Mg8Rh (space group I4/mmm, no. 139) by r2SCAN -> ΔEf -0.12 eV atom⁻¹
ScCo4Sn4Ge2 (space group I-42m) by r2SCAN -> magnitude of CQ(Ge) 83.5 MHz, highest NQR transition frequency for Ge 13.7 MHz
Ag3AuZn6 (space group P21/m) by r2SCAN -> shortest Ag–Zn distance 2.70 Å, shortest Au–Zn distance 2.70 Å, shortest Zn–Zn bond length 2.72 Å
Sr2Au2Ga (space group C2/c, no. 15) by r2SCAN -> 5d-projected electron count per Au site in the occupied bands 9.8, gold 5d band centre (filled states only, Fermi level at zero) -4.81 eV, 4s-projected electron count per Ga site in the occupied bands 1.6, gallium 4s band centre (filled states only, Fermi level at zero) -6.01 eV, 4p-projected electron count per Ga site in the occupied bands 3.0, gallium 4p band centre (filled states only, Fermi level at zero) -2.17 eV